Ca2Ge (P63/mmc, #194) was studied in r2SCAN+rVV10, where its magnetic moment per atom equals 0.0 Bohr magnetons per atom.
Within r2SCAN+U, Rb2LiCrF6 (Fm-3m, #225) (remark: the magnetic order is undecided) is found to have a magnetic moment per atom of 0.3 Bohr magnetons per atom.
Within r2SCAN+rVV10, elpasolite Cs2KLuF6 is found to have a lowest optical phonon frequency at Γ of -34 1/cm and a maximum zone-center phonon frequency with LO-TO splitting of 511 1/cm.
Within HSE06 hybrid DFT, TlF-II is found to have a calculated smallest direct gap of 3.93 eV.
Within r2SCAN meta-GGA, HfW2N (I4/mmm, #139) is found to have an E_form of -0.9 eV/atom.
Within r2SCAN meta-GGA, T2 phase W5SiB2 is found to have a magnetic moment per atom of 0.0 Bohr magnetons per atom.
Na5Ge(PO4)3 (R32) was studied in r2SCAN meta-GGA, where its volume per atom equals 12 Å3/atom.
RuSn2 (I4/mcm) was studied in r2SCAN meta-GGA, where its D_calc equals 9.57 g/cm3, its formation energy with respect to competing phases equals 68 meV/atom, its E_coh per atom equals 4.37 eV/atom and its DOS at the Fermi level equals 0.57 per eV per atom.
TlPb(CO3)F (P-6m2) was studied in r2SCAN meta-GGA, where its volume per atom equals 17 Å3/atom.
double perovskite Cs2NaScCl6 (Fm-3m, #225) was studied in r2SCAN meta-GGA, where its r2SCAN high-frequency relative permittivity equals 2.85.
a ZrCu2Cd(210) slab (Fm-3m, #225) was studied in r2SCAN meta-GGA, where its vacuum work function equals 3.8 eV.
Rb2HfF6 (P-3m1, #164) was studied in r2SCAN+rVV10, where its highest zone-centre vibrational wavenumber excluding the longitudinal-optical (LO) shift equals 594 1/cm, its position of the strongest Raman peak between 120 and 400 cm⁻¹ equals 241 1/cm, its scattering efficiency S of the strongest band at Raman shifts from 120 to 400 cm⁻¹ equals 18.7 10⁻⁹ per cm and steradian, its differential Raman cross-section per unit volume summed over all non-LO lines between 120 and 400 cm⁻¹ equals 24.5 10⁻⁹ per cm and steradian and its integrated intensity of the strongest Raman peak between 120 and 400 cm⁻¹ relative to the total above 50 cm⁻¹ (LO modes excluded) equals 30 %.
Ac2O3 (P-3m1, #164) was studied in DD-r2SCANH with spin-orbit coupling, where its calculated energy band gap equals 5.8 eV.
LiGaSe2 (I-42d) was studied in r2SCAN+rVV10, where its magnetic moment per atom equals 0.0 Bohr magnetons per atom.
CuI7 (P1) was studied in r2SCAN+rVV10, where its calculated smallest direct gap equals 0.67 eV.
Within r2SCAN+rVV10, YBr4O(ClO2) (Pc, #7) is found to have a static dielectric constant of 11.
TaCoSi (Pnma, #62) was studied in r2SCAN+rVV10, where its D_calc equals 11.45 g/cm3, its formation energy with respect to competing phases equals -119 meV/atom, its E_coh per atom equals 6.74 eV/atom and its DOS at the Fermi level equals 0.22 per eV per atom.
Within HSE06 hybrid DFT, ZnGa2P4 (C2221) is found to have a calculated energy band gap of 1.7 eV.
Within r2SCAN+rVV10, In2S3 (Ia-3, #206) is found to have a calculated energy band gap of 1.2 eV. Experiment gives In2S3 (β, I41/amd) a band gap of 2.1 eV (indirect).
Within r2SCAN+rVV10, NaTaSi2P4 (R3m, #160) is found to have a volume per atom of 19 Å3/atom.
Within DFT (PBEsol), Cs2Pd3Bi3 (P-6m2) is found to have an E_form of -0.3 eV/atom.
Within r2SCAN meta-GGA, NaSH (P63mc, #186) is found to have an ion-clamped dielectric constant of 2.53.
Ni(OH)2 (Cm, #8) was studied in r2SCAN meta-GGA, where its magnetic moment per atom equals 0.0 Bohr magnetons per atom.
Within r2SCAN+rVV10, LiEr3SiS7 (P63) is found to have a volume per atom of 19 Å3/atom.